{"formula": "B2N2Ta3Ti", "sg": "#59", "xc": "r2SCAN meta-GGA", "crystallographic density Dx [g/cm³]": 12.44, "E_compound − E_competing phases [meV atom⁻¹]": 87, "atomisation energy per atom [eV/atom]": 7.49, "DOS at the Fermi level [per eV per atom]": 0.35}
{"formula": "YCuS2", "sg": "R-3m", "xc": "DFT (PBE)", "crystallographic density Dx [g/cm³]": 3.48, "atomisation energy per atom [eV/atom]": 4.80}
{"formula": "CaGe2Ir3", "sg": "#191", "xc": "r2SCAN meta-GGA", "crystallographic density Dx [g/cm³]": 12.24, "E_compound − E_competing phases [meV atom⁻¹]": 59, "atomisation energy per atom [eV/atom]": 5.76, "DOS at the Fermi level [per eV per atom]": 0.40}
{"formula": "AlFeNi2", "sg": "#139", "xc": "r2SCAN meta-GGA", "crystallographic density Dx [g/cm³]": 7.16, "E_compound − E_competing phases [meV atom⁻¹]": 47, "atomisation energy per atom [eV/atom]": 4.74, "DOS at the Fermi level [per eV per atom]": 1.02}
{"formula": "CoGeMg", "sg": "#129", "xc": "r²SCAN+rVV10", "crystallographic density Dx [g/cm³]": 5.74, "E_compound − E_competing phases [meV atom⁻¹]": 2, "atomisation energy per atom [eV/atom]": 3.84, "DOS at the Fermi level [per eV per atom]": 0.42}
{"formula": "NaSbSe2", "sg": "C2/c", "xc": "r2SCAN meta-GGA", "crystallographic density Dx [g/cm³]": 4.59, "E_compound − E_competing phases [meV atom⁻¹]": -57, "atomisation energy per atom [eV/atom]": 2.93, "measured": "NaSbSe2 (β, NaCl type, high-temperature modification, Fm-3m): density = 4.73 g/cm³ (X-ray density)"}
{"formula": "C7F2Ta7Ti4", "sg": "#156", "xc": "r2SCAN meta-GGA", "crystallographic density Dx [g/cm³]": 10.71, "atomisation energy per atom [eV/atom]": 7.67, "DOS at the Fermi level [per eV per atom]": 0.32}
{"formula": "CrMnO6Ti2", "sg": "#1", "xc": "r²SCAN+U", "crystallographic density Dx [g/cm³]": 4.70}
{"formula": "FeNiO4Rb2", "sg": "#17", "xc": "r²SCAN+U", "crystallographic density Dx [g/cm³]": 4.39, "E_compound − E_competing phases [meV atom⁻¹]": 26}
{"formula": "calcium hydrogen difluoride", "sg": "#70", "xc": "r2SCAN meta-GGA", "crystallographic density Dx [g/cm³]": 2.66, "E_compound − E_competing phases [meV atom⁻¹]": -38, "measured": "Ca(HF2)2 (phase not stated): density = 2.613 g/cm³"}
{"formula": "Ho3Al2", "sg": "P42/mnm", "xc": "DFT (PBE)", "crystallographic density Dx [g/cm³]": 7.18, "E_compound − E_competing phases [meV atom⁻¹]": 15, "DOS at the Fermi level [per eV per atom]": 0.96, "measured": "Ho3Al2 (phase not stated): density = 7.232 g/cm³ (X-ray density)"}
{"formula": "CrNiRh", "sg": "#65", "xc": "r2SCAN meta-GGA", "crystallographic density Dx [g/cm³]": 9.48, "E_compound − E_competing phases [meV atom⁻¹]": 52, "atomisation energy per atom [eV/atom]": 4.58, "DOS at the Fermi level [per eV per atom]": 1.18}
{"formula": "Fe2O6Os", "sg": "#162", "xc": "r2SCAN meta-GGA", "crystallographic density Dx [g/cm³]": 7.28, "atomisation energy per atom [eV/atom]": 5.22, "DOS at the Fermi level [per eV per atom]": 0.124}
{"formula": "Li3Ni4O8", "sg": "#148", "xc": "r²SCAN+U", "crystallographic density Dx [g/cm³]": 4.79, "E_compound − E_competing phases [meV atom⁻¹]": 16}
{"formula": "SiH2F2·H2O", "sg": "Cc", "xc": "r²SCAN+D4", "crystallographic density Dx [g/cm³]": 1.77, "E_compound − E_competing phases [meV atom⁻¹]": 197}
{"formula": "Mg3Cd", "sg": "P63/mmc", "xc": "r2SCAN meta-GGA", "crystallographic density Dx [g/cm³]": 3.60, "E_compound − E_competing phases [meV atom⁻¹]": -20, "atomisation energy per atom [eV/atom]": 1.63, "DOS at the Fermi level [per eV per atom]": 0.28}
{"formula": "AuCaPt2Si", "sg": "#129", "xc": "r2SCAN meta-GGA", "crystallographic density Dx [g/cm³]": 11.80, "atomisation energy per atom [eV/atom]": 5.14, "DOS at the Fermi level [per eV per atom]": 0.37}
{"formula": "Ce2Mn2Cu6Al9", "sg": "R-3m", "xc": "r2SCAN meta-GGA", "crystallographic density Dx [g/cm³]": 5.66, "atomisation energy per atom [eV/atom]": 4.03, "DOS at the Fermi level [per eV per atom]": 0.70}
{"formula": "Co3Mn5N", "sg": "#123", "xc": "r2SCAN meta-GGA", "crystallographic density Dx [g/cm³]": 7.50, "atomisation energy per atom [eV/atom]": 4.16, "DOS at the Fermi level [per eV per atom]": 0.54}
{"formula": "tin dibromide", "sg": "#141", "xc": "r²SCAN+rVV10", "crystallographic density Dx [g/cm³]": 4.45, "E_compound − E_competing phases [meV atom⁻¹]": 68, "atomisation energy per atom [eV/atom]": 2.91, "measured": "SnBr2 (Pnma): density = 4.92 g/cm³, cohesive energy = 2.71 eV per atom (heats of formation)"}
{"formula": "Be4TaV", "sg": "#187", "xc": "r2SCAN meta-GGA", "crystallographic density Dx [g/cm³]": 6.99, "E_compound − E_competing phases [meV atom⁻¹]": 12, "atomisation energy per atom [eV/atom]": 4.87, "DOS at the Fermi level [per eV per atom]": 0.42}
{"formula": "BeNaSb", "sg": "#194", "xc": "r2SCAN meta-GGA", "crystallographic density Dx [g/cm³]": 3.68, "measured": "density = 3.71 g/cm³ (Ni2In type, directly measured density)"}
{"formula": "PtSiS", "sg": "Pc", "xc": "r2SCAN meta-GGA", "crystallographic density Dx [g/cm³]": 8.52, "E_compound − E_competing phases [meV atom⁻¹]": 16, "atomisation energy per atom [eV/atom]": 5.25}
{"formula": "Al2GeO6Pb", "sg": "#148", "xc": "r²SCAN+rVV10", "crystallographic density Dx [g/cm³]": 6.02, "atomisation energy per atom [eV/atom]": 5.65}